Calculated properties

formula & case & theory & remark & E$_{b}$ (W$_{\mathrm{Hf}}$[0] + V$_{\mathrm{Hf}}$[-4] -> (W$_{\mathrm{Hf}}$–V$_{\mathrm{Hf}}$)[-4], positive means attraction) [eV] \\
\hline
monoclinic HfO$_{2}$ & complex formed by a W substitutional on Hf and the Hf vacancy & hybrid DFT (HSE06) & W_Hf–v_Hf(-4) may not be converged; W_Hf–v_Hf can rearrange into a lower defect; v_Hf(-4) may not be converged & 0.19 \\